r²SCAN predicts that CaMg2Pd4Sn (R-3m) has a resistivity times mean free path along worst axis of 17.4 ×10⁻¹⁶ Ω m².
r²SCAN predicts that ZrAsP (P4/nmm) has a resistivity times mean free path along worst axis of 67.7 ×10⁻¹⁶ Ω m².
r²SCAN gives Ca2Au3Bi (Pmm2) a resistivity times mean free path along worst axis of 23.8 ×10⁻¹⁶ Ω m².
r²SCAN gives La3MgCu3 (Cmcm) a resistivity times mean free path along worst axis of 27.3 ×10⁻¹⁶ Ω m².
r2SCAN+rVV10 gives Sc2SbTe (R-3m) a resistivity times mean free path along worst axis of 18.5 ×10⁻¹⁶ Ω m².
r²SCAN predicts that Mn3Pt (P-4m2) has a resistivity times mean free path along worst axis of 15.3 ×10⁻¹⁶ Ω m².
r²SCAN predicts that CeCuAl3 (I4mm) has a resistivity times mean free path along worst axis of 30.3 ×10⁻¹⁶ Ω m².
r2SCAN+rVV10 gives La5Sn2OSe (P4/mmm) a resistivity times mean free path along worst axis of 54.2 ×10⁻¹⁶ Ω m² and a spin polarisation of current of -4 %.
r²SCAN predicts that UMoC2 (Pnma) has a resistivity times mean free path along worst axis of 47.4 ×10⁻¹⁶ Ω m².
r²SCAN gives TaP (P-6m2) a resistivity times mean free path along worst axis of 61.4 ×10⁻¹⁶ Ω m².
r²SCAN gives Sc2Mg2Cu2AuZn (P-4m2) a resistivity times mean free path along worst axis of 11.7 ×10⁻¹⁶ Ω m².
r2SCAN+rVV10 predicts that La6Ag2ON (P2_1/c) has a resistivity times mean free path along worst axis of 34.0 ×10⁻¹⁶ Ω m².
r²SCAN gives CoRhSb2 (Pmma) a resistivity times mean free path along worst axis of 19.3 ×10⁻¹⁶ Ω m².
r²SCAN predicts that Pd12Ga3Sb (P4/mmm) has a resistivity times mean free path along worst axis of 22.3 ×10⁻¹⁶ Ω m².
r²SCAN gives Ni5Si (Cm) a resistivity times mean free path along worst axis of 11.4 ×10⁻¹⁶ Ω m² and a spin polarisation of current of 43 %.
r²SCAN predicts that MoNi2Rh (I-4m2) has a resistivity times mean free path along worst axis of 10.6 ×10⁻¹⁶ Ω m².
r²SCAN predicts that Ba2Zn3Ge5 (Ibam) has a resistivity times mean free path along worst axis of 106 ×10⁻¹⁶ Ω m².
r²SCAN gives RhAu2Ga8 (C2/m) a resistivity times mean free path along worst axis of 15.3 ×10⁻¹⁶ Ω m².
r²SCAN predicts that Sc13Ni6In (R-3m) has a resistivity times mean free path along worst axis of 53.8 ×10⁻¹⁶ Ω m².
r²SCAN gives Mg3Ru2PdSn3 (P-62m) a resistivity times mean free path along worst axis of 20.2 ×10⁻¹⁶ Ω m².
r²SCAN gives BaRh2SnP (I4mm) a resistivity times mean free path along worst axis of 34.8 ×10⁻¹⁶ Ω m².
r²SCAN gives TaCoAu (I4mm) a resistivity times mean free path along worst axis of 89.5 ×10⁻¹⁶ Ω m².
r²SCAN predicts that La2H5 (I41/amd) has a resistivity times mean free path along worst axis of 50.4 ×10⁻¹⁶ Ω m².
r²SCAN predicts that Li7Ge2 (Cmmm) has a resistivity times mean free path along worst axis of 158 ×10⁻¹⁶ Ω m².